Computed values

Compound  System  Method  Remark  Result
methyl-terminated OSG (SiCOH) with Me/Si ≈ 0.33 (Si₃₀C₁₀O₅₅H₃₀ cell)  reaction Si-O + H2O → Si-OH + H-O of one molecule with one Si-O bond, at one 1.62 Å bond picked for a low transition state, with the attacked Si bonded to 4 O, and the leaving O to 2 Si at an angle of 122° to the bond, in the product  r2SCAN+rVV10  the glass is a bond-switching model  atoms-in-molecules (AIM) charge on the Si undergoing attack 3.25 e; Bader charge q(O) of the leaving atom -1.46 e; Bader charge of the molecule-derived O -1.50 e; net Bader charge on the transferring H 0.65 e
fluorosilicate glass (SiOF) with 7 atomic percent fluorine (model composition Si₃₆F₈O₆₈)  reaction Si-O + HF → Si-F + H-O of one molecule with one Si-O bond, at one 1.62 Å bond picked as typical, with the attacked Si bonded to 4 O, and the leaving O to 2 Si at an angle of 150° to the bond, in the product  r2SCAN+rVV10  the glass is a bond-switching model  atoms-in-molecules (AIM) charge on the Si undergoing attack 3.29 e; Bader charge q(O) of the leaving atom -1.45 e; Bader charge of the molecule-derived F -0.85 e; net Bader charge on the transferring H 0.65 e
amorphous hydrogenated silicon carbide (a-SiC:H) containing 42 at.% hydrogen (Si₄₀C₄₄H₆₀ model)  reaction Si-CH3 + NH3 → Si-NH2 + CH4 of one molecule with one Si-CH3 bond, at one 1.87 Å bond picked for a low transition state, with the attacked Si bonded to 1 H and 3 C, and the leaving C to 3 H and 1 Si at angles of 107°, 112° and 114° to the bond, with the molecule beside it, before it reacts  r2SCAN+rVV10  the glass is a bond-switching model  atoms-in-molecules (AIM) charge on the Si undergoing attack 2.70 e; Bader charge q(C) of the leaving atom -0.71 e; Bader charge of the molecule-derived N -1.17 e; net Bader charge on the transferring H 0.38 e
a-SiCN:H (39 at.% H, Si₃₆N₂₂C₂₈H₅₄)  reaction Si-N + H2O → Si-OH + H-N of one molecule with one Si-N bond, at one 1.75 Å bond picked for a low transition state, with the attacked Si bonded to 1 H and 3 N, and the leaving N to 3 Si at angles of 113° and 122° to the bond, in the product  r2SCAN+rVV10  the glass is a bond-switching model  atoms-in-molecules (AIM) charge on the Si undergoing attack 3.04 e; Bader charge q(N) of the leaving atom -1.95 e; Bader charge of the molecule-derived O -1.46 e; net Bader charge on the transferring H 0.41 e
amorphous organosilicate dielectric (SiCOH) containing one -CH3 group per silicon atom (simulated as Si₂₂C₂₂O₃₃H₆₆)  reaction Si-O + HBr → Si-Br + H-O of one molecule with one Si-O bond, at one 1.63 Å bond picked as typical, with the attacked Si bonded to 3 O and 1 C, and the leaving O to 2 Si at an angle of 148° to the bond, before the molecule comes  r2SCAN+rVV10  the glass is a bond-switching model  atoms-in-molecules (AIM) charge on the Si undergoing attack 3.15 e; Bader charge q(O) of the leaving atom -1.65 e
a-SiCN:H (21 at.% H, Si₄₆N₃₂C₂₆H₂₈)  reaction Si-H + H2O → Si-OH + H2 of one molecule with one Si-H bond, at one 1.48 Å bond picked as typical, with the attacked Si bonded to 1 H, 1 N and 2 C, and the leaving H to 1 Si, with the molecule beside it, before it reacts  r2SCAN+rVV10  the glass is a bond-switching model  atoms-in-molecules (AIM) charge on the Si undergoing attack 2.78 e; Bader charge q(H) of the leaving atom -0.67 e; Bader charge of the molecule-derived O -1.26 e; net Bader charge on the transferring H 0.62 e
amorphous SiO_x (x = 1.75) in a supercell of composition Si₄₀O₇₀  reaction Si-O + HF → Si-F + H-O of one molecule with one Si-O bond, at one 1.63 Å bond picked as typical, with the attacked Si bonded to 3 O and 1 Si, and the leaving O to 2 Si at an angle of 147° to the bond, before the molecule comes  r2SCAN+rVV10  the glass is a bond-switching model  atoms-in-molecules (AIM) charge on the Si undergoing attack 2.40 e; Bader charge q(O) of the leaving atom -1.64 e
hydrogenated amorphous Si network (H₁₂Si₁₀₈) in which 10% of the atoms are H  reaction Si-Si + H2 → Si-H + H-Si of one molecule with one Si-Si bond, at one 2.43 Å bond picked for a low product, with the attacked Si bonded to 4 Si, and the leaving Si to 4 Si at angles of 62°, 91° and 119° to the bond, in the product  r2SCAN+rVV10  a learned potential made the glass  atoms-in-molecules (AIM) charge on the Si undergoing attack 0.53 e; Bader charge q(Si) of the leaving atom 0.64 e; Bader charge of the molecule's attacking hydrogen -0.64 e; net Bader charge on the transferring H -0.62 e